First-principles data

compound & space group & functional & average C-site bond length (first coordination sphere) [angstrom] \\
\hline
ordered Ta0.4Nb0.6C & C2/m & r2SCAN meta-GGA & 2.348 \\